First-principles data

Crystal & Space group & Theory & Bulk modulus [GPa] \\
\hline
AgMnS2 & I-42d & r2SCAN meta-GGA & 64 \\